r2SCAN+rVV10 predicts that the reaction H2S(g) → SH* + H* (dissociative adsorption; SH goes to the In atom and H to the P atom) at two bonded surface atoms (bare In and bare P) on clean InP(110) slab (A_cell = 1.47 nm²) (remark: this method missed its lab check on barriers) has an activation barrier (from the adsorbed state) of 0.86 eV, a transition-state energy (relative to the separated reactants) of -0.03 eV and a reverse barrier of 1.12 eV.